Calculated properties

* cubic scandium(III) oxide (space group Ia-3), vacancy–hydrogen complex (V(O)–H(i)), charge +1, atom: Sc with 5 O at 2.04 to 2.14 Å and 1 H at 2.17 Å, 2.2 Å from the defect: HSE06 ΔSCF on r2SCAN geometries (remark: such values missed their lab check, which had only other elements; the H fills the vacancy) Sc 2p XPS chemical shift vs. the equivalent site in the defect-free crystal 0.28 eV, ΔEB(Sc 2p) relative to the perfect-crystal Sc site average 0.25 eV